DFT results

formula	symmetry	method	calculated minimum direct band gap [eV]
SrIrO3	P-1	DFT-HSE06	0.74
Na2CeO3	C2/m	DFT-r2SCAN	2.63